When C34H26 [P-1] is calculated with r²SCAN+rVV10, the electron effective mass at 16° from the a axis is 1.0 mₑ and the electron effective mass at 17° from the normal to the ac plane is 8.9 mₑ.
When Ag2CO3 [P21/m] is calculated with r2SCAN meta-GGA, the hole effective mass at 26° from the normal to the ab plane is 0.81 mₑ, the m*_h,b is 0.84 mₑ and the m* of holes at 26° from the a-axis is 37 mₑ.
We ran r2SCAN meta-GGA on La2MgCu3Zn4 [P-4m2] and found that its 3d orbital population per Zn atom (occupied states) is 10 and its occupied Zn 3d band center relative to the Fermi level is -7.37 eV.
When Ba2AlSbS5 [Pnma] is calculated with r²SCAN+rVV10, the bulk modulus K is 34 GPa.
We ran r2SCAN meta-GGA on Sr3UZr2N6 [C2/m] and found that its d_NN(U–N) is 2.29 Å, its d_NN(Zr–N) is 2.30 Å and its d_NN(Sr–N) is 2.66 Å.
When KNiScS3 [P21/m] is calculated with r2SCAN meta-GGA, the spacing between the uppermost valence band and the next one of like spin is 0.00 eV.
We ran r2SCAN meta-GGA on Hf5BN4 [I4/m] and found that its modulus of rigidity is 181 GPa, its Young's modulus E is 439 GPa, its Poisson's ratio σ is 0.21, its crystallographic density D_x is 13.2 g/cm^3, its bulk modulus is 255 GPa and its universal anisotropy index A^U is 0.08.
When BaY2Se4 [Cmcm] is calculated with r²SCAN+rVV10, the band-gap shift per unit pressure is -53.6 meV/GPa, the calculated dE_g/d ln V is 3.04 eV, the calculated logarithmic volume derivative of the minimum direct bandgap is 2.84 eV and the bulk modulus is 56.8 GPa.
We ran r²SCAN+rVV10 on KTl2TaSe4 [I-42m] and found that its E_hull is 0.0 meV atom⁻¹, its E_coh is 3.99 eV/atom, its crystallographic density D_x is 6.39 g/cm^3 and its formation energy with SOC is -0.855 eV/atom.
When B2 ErCd is calculated with r2SCAN meta-GGA, the bulk modulus K is 66 GPa.
We ran r²SCAN+rVV10 on Sn2SiSe4 [Cm] and found that its calculated logarithmic volume derivative of the minimum direct bandgap is 5.65 eV and its bulk modulus is 18.9 GPa.
When Ti2ZnGa3 [Cmmm] is calculated with r2SCAN meta-GGA, the elastic stiffness constant C11 is 221 GPa, the elastic stiffness constant C12 is 66.4 GPa, the elastic stiffness constant C13 is 83.3 GPa, the elastic stiffness constant C22 is 218 GPa, the elastic stiffness constant C23 is 70.1 GPa and the elastic stiffness constant C33 is 198 GPa.
We ran r²SCAN+U on BaLaCrTiO6 [Pmma] and found that its calculated direct band gap is 1.45 eV.
When ThRh3 [Pm-3m] is calculated with r2SCAN meta-GGA, the plasma frequency is 5.74 eV, the v_F,rms is 5.31 ×10⁵ m/s and the ρ·λ is 8.23 ×10⁻¹⁶ Ω m².
We ran r2SCAN meta-GGA on Ra2ScCmO6 [Fm-3m] and found that its volume per atom is 16 Å3/atom.
We ran HSE06 hybrid DFT on CsMgPuSe3 [Cmcm] and found that its calculated direct band gap is 2.87 eV.